GaP, Os on the Ga site (Os_Ga), charge 0, spin 1/2, about C3v symmetry, nucleus: P with 1 Os at 2.30 Å and 3 Ga at 2.37 Å, 2.3 Å from the atom with the most spin by r2SCAN on HSE06 geometries (remark: the isotropic part lacks core polarization) → ³¹P isotropic hyperfine interaction a_iso 108 MHz, ³¹P anisotropic hyperfine coupling constant b (A∥ = a + 2b) 29.8 MHz
InP, Ga on the P site (Ga_P), charge -1, spin 1/2, about C1 symmetry, nucleus: P with 4 In at 2.56 to 2.58 Å, 4.21 Å from the atom with the most spin by DD-PBE0 on HSE06 geometries (remark: the isotropic part lacks core polarization) → ³¹P isotropic hyperfine interaction a_iso 74.7 MHz, ³¹P anisotropic hyperfine coupling constant b (A∥ = a + 2b) 22.3 MHz